First-principles data

Crystal & System & Theory & Remark & ΔΦ_Bn (top interface, vs. stoichiometric interface) [eV] \\
\hline
(001)-oriented polar orthorhombic Hf₀.₅Zr₀.₅O₂ (space group Pca2_1) between short-circuited tantalum-terminated TaN(111) electrodes & monodomain ordered-alloy film 8 cation layers thick, rock-salt TaN strained into registry with it, atomically sharp interfaces, cubic fluorite taken as zero polarization, N added to the top interface at 1/2 per outermost cation, P_down state (away from the top electrode) & RPBE on r2SCAN+rVV10 geometries & not checked against measurements; an electrode reconstructed; an electrode reconstructed in the reference capacitor & 0.03 \\
(001)-oriented polar orthorhombic HfO₂ (space group Pca2_1) between short-circuited titanium-terminated TiN(111) electrodes & 8 cation planes thick, rock-salt TiN strained to fit the film, abrupt single-domain model, polarization counted from cubic fluorite, with 1/2 O removed for each outermost cation at its top interface, polarized toward the top interface & RPBE on r2SCAN+rVV10 geometries & not checked against measurements; electrons in the film probably pin an interface's barrier & -0.85 \\